DFT results

HSE06 on r2SCAN geometries gives an H atom (neighbours Zn at 1.60 Å (which has 3 O), Zn at 1.73 Å (4 O); nearest O at 2.53 and 2.55 Å) at interstitial H (charge -1; as H on metal; nearest metals Zn at 1.6 Å, Zn at 1.7 Å, Ga at 2.7 Å, Zn at 3.1 Å and In at 3.1 Å) in low-density amorphous InGaZnO4 (5.24 g/cm³) (remark: such values missed their lab check, which had only other elements; a learned potential made the glass; usually not the lowest form at this charge) a quadrupole coupling C_Q of ²H of 0.091 MHz and a field-gradient asymmetry η of 0.02.